DFT-r2SCAN gives an O atom (bonded to 1 In, 1 Ga and 1 Zn at 1.88 to 2.06 Å) in low-density amorphous structure of InGaZnO₄ at 5.24 grams per cubic centimetre (quenched, defect-free, sample ID 3) (remark: such values missed their lab check; a learned potential made the glass) a quadrupole coupling C_Q of ¹⁷O of -4.52 MHz and a field-gradient asymmetry η of 0.86.